Computed values

| Crystal | Symmetry | Theory | K_0 [GPa] |
|---|---|---|---|
| Re3Pt4 | P63/m | DFT-r2SCAN | 327 |